DFT results

When polar orthorhombic (Pca21) Hf0.5Zr0.5O2 with Sb on 18.8% of the cation sites and compensating vacancies on 4.69% of the O sites (stress-free, one quasi-random Hf13Zr13Sb6O61 cell, single domain, axis 1 the long one and 3 along the polarization as counted from fluorite) is calculated with r²SCAN+rVV10 (remark: not checked against measurements; uncertain, as one strain is very soft), the d33 piezoelectric coefficient is -1.4 pm/V, the d31 piezoelectric coefficient is -4.6 pm/V, the d32 piezoelectric coefficient is -2.3 pm/V, the d15 piezoelectric coefficient is -7.2 pm/V and the d24 piezoelectric coefficient is 5.1 pm/V.
We ran GGA-PBEsol on Pca21-phase ZrO2 doped with 6.25% Al and 3.12% Ce (cation-site basis) and containing 1.56% compensating O vacancies (O-site basis) (stress-free, one quasi-random Zr29Al2CeO63 cell, single domain, axis 1 the long one and 3 along the polarization as counted from fluorite) (remark: not checked against measurements) and found that its d33 piezoelectric coefficient is -3.3 pm/V, its d31 piezoelectric coefficient is -1.4 pm/V, its d32 piezoelectric coefficient is -3.1 pm/V, its d15 piezoelectric coefficient is -2.3 pm/V, its d24 piezoelectric coefficient is 11.8 pm/V and its effective piezoelectric coefficient d33,f of a clamped film along c is -4.74 pm/V.